First-principles data

crystal, space group, case, functional, result
V2CrFe, "C2, No. 5", -, HSE06, mean atomic volume 11.7 Å³ per atom
BeCu2SnTe4, I-42m, -, PET-OMat-S (machine-learned potential), mean atomic volume 27.5 Å³ per atom
Cu2HgSnS2Te2, "C2, No. 5", -, r2SCAN, calculated density 6.231 g/cc; average nearest-neighbor distance 2.436 angstrom; lattice parameter along the a axis 12.99 angstrom; cell parameter along the b axis 5.903 angstrom; lattice parameter c 5.923 angstrom; conventional unit cell angle β 116.0 deg
V5Cu, "Cmmm, No. 65", -, PET-MAD-S 1.6 (machine-learned potential), mean atomic volume 12.9 Å³ per atom
TiNb2Si2, "P4/mbm, No. 127", -, HSE06, theoretical energy band gap 0.00 eV
CoSn2, "I4/mcm, No. 140", +2.4% uniaxial strain parallel to [100], LDA, "average DOS within approximately ±0.2 eV of the Fermi level 0.472 states/eV per atom; elastic strain energy 6.063 meV per atom; σ (uniaxial, tension positive) 4.639 GPa"
CsRb3AuICl2, "Pm, No. 6", -, r2SCAN, mean bond length between the Cs site and its 6 nearest neighbours 3.578 angstrom
Sc4In2AlN7, "R3m, No. 160", -, BEEF-vdW, hole effective mass m_h* harmonically averaged over directions 0.547 m₀